DFT results

HSEsol predicts that ordered Ge0.5Si0.5S2 (space group #115) has a calculated bandgap of 2.38 eV.
LDA gives TaNbO5 (space group Immm) a calculated bandgap of 1.72 eV.